DFT results

According to r2SCAN+rVV10, Ag₂Ga₂Te₃Se [C2] (at T = 300 K) has a lattice thermal conductivity κ_L of 1.0 W/m-K, a lattice thermal conductivity κ_pure of isotopically pure material of 1.1 W/m-K, a lattice contribution to the thermal conductivity with 100 nm grains of 0.77 W/m-K, a lattice thermal diffusivity of 0.76 mm²/s, a ρc_v of 1.39 MJ/(m³ K) and an anharmonic phonon linewidth as a percentage of phonon frequency (weighted by heat capacity) of 4.0.